Computed values

Compound; Space group; Case; Theory; Result
Au₂GeSb; R-3m, rhombohedral; (11-20) surface plane, 5.9 Å thin film; r2SCAN+SOC; density of states within about 0.2 eV of the Fermi level 0.505 states/eV per atom
Co₂Pt intermetallic; Pnma, orthorhombic; (1 0 0) surface plane, 10.3 Å thin film; r²SCAN; calculated band gap 0.00 eV